{"compound": "hexagonal SrHf3N4", "space_group": "P63/mmc, hexagonal", "method": "optPBE-vdW", "density of states within about 0.4 eV of the Fermi level [states/eV per atom]": 0.249}
{"compound": "monoclinic WTiSiGe3", "space_group": "C2, monoclinic", "system": "neutral W monovacancy (V_W), supercell size: 36 atoms", "method": "PBEsol", "density of states within about 0.4 eV of the Fermi level [states/eV per atom]": 0.394}
{"compound": "Ta2Sn3Se10", "space_group": "P-1", "method": "r2SCAN+D3(BJ)", "density of states within about 0.4 eV of the Fermi level [states/eV per atom]": 0.228}
{"compound": "rhombohedral BaSrZnAl", "space_group": "R3m, rhombohedral", "system": "substitutional K impurity at the Sr site (K_Sr), substitution level 1/7", "method": "HISS", "density of states within about 0.4 eV of the Fermi level [states/eV per atom]": 0.749}
{"compound": "monoclinic Ti2Ta3Si4", "space_group": "P21/c, monoclinic", "method": "LDA", "density of states within about 0.4 eV of the Fermi level [states/eV per atom]": 0.452}
{"compound": "hexagonal LaAuAs", "space_group": "P63/mmc, hexagonal", "system": "substitutional Si impurity at the As site (Si_As), substitution level 1/8", "method": "r2SCAN+SOC", "density of states within about 0.4 eV of the Fermi level [states/eV per atom]": 0.584}
{"compound": "monoclinic HfLiAu3Hg", "space_group": "Cm, monoclinic", "method": "r²SCAN", "density of states within about 0.4 eV of the Fermi level [states/eV per atom]": 0.349, "shear modulus (Hill average) [GPa]": 24.47, "Young's modulus (Hill average) [GPa]": 66.96, "highest zone-centre vibration of the computed cell [cm⁻¹]": 381.3, "Poisson's ratio (Hill average)": 0.368, "longitudinal speed of sound in a polycrystal [km/s]": 2.823}
{"compound": "triclinic Ti5CrC2N4", "space_group": "P1, triclinic", "method": "LDA", "density of states within about 0.4 eV of the Fermi level [states/eV per atom]": 0.503, "largest spin moment on one atom [μB]": 0.000}
{"compound": "rhombohedral Zr4O", "space_group": "R-3, rhombohedral", "system": "neutral Zr monovacancy (V_Zr) (14-fold site), supercell size: 30 atoms", "method": "PBEsol", "density of states within about 0.4 eV of the Fermi level [states/eV per atom]": 0.792}
{"compound": "trigonal KBa3Ru2O9", "space_group": "P-3m1, trigonal", "system": "substitutional P impurity at the O site (P_O) (5-fold site), substitution level 1/18", "method": "PBEsol", "remark": "not the ground state; doubtful: the cell isn't fully relaxed", "density of states within about 0.4 eV of the Fermi level [states/eV per atom]": 0.492, "spin polarisation near the Fermi level [%]": 8.54, "net spin moment of the cell [μB]": 1.812, "largest spin moment on one atom [μB]": 1.165}
{"compound": "HfAgCu", "space_group": "P4/mmm", "method": "r²SCAN", "density of states within about 0.4 eV of the Fermi level [states/eV per atom]": 0.456}
{"compound": "monoclinic TiAu4", "space_group": "C2/m, monoclinic", "system": "substitutional Co impurity at the Au site (Co_Au), substitution level 1/24", "method": "vdW-DF-cx", "density of states within about 0.4 eV of the Fermi level [states/eV per atom]": 0.445}
{"compound": "tetragonal Ti4CrPd3", "space_group": "P4/mmm, tetragonal", "method": "PBEsol", "density of states within about 0.4 eV of the Fermi level [states/eV per atom]": 1.087}
{"compound": "monoclinic Co6AlAgCu6", "space_group": "Pm, monoclinic", "method": "LDA", "density of states within about 0.4 eV of the Fermi level [states/eV per atom]": 0.755, "spin polarisation near the Fermi level [%]": -46.35, "largest spin moment on one atom [μB]": 1.604}
{"compound": "rhombohedral LaCuO3", "system": "neutral Cu monovacancy (V_Cu), supercell size: 40 atoms", "method": "PBEsol+U", "density of states within about 0.4 eV of the Fermi level [states/eV per atom]": 0.268}
{"compound": "hexagonal TiMoCN", "space_group": "P63mc, hexagonal", "system": "neutral N monovacancy (V_N), supercell size: 32 atoms", "method": "PBEsol", "density of states within about 0.4 eV of the Fermi level [states/eV per atom]": 0.624, "spin polarisation near the Fermi level [%]": 5.60, "net spin moment of the cell [μB]": 5.016, "largest spin moment on one atom [μB]": 0.366}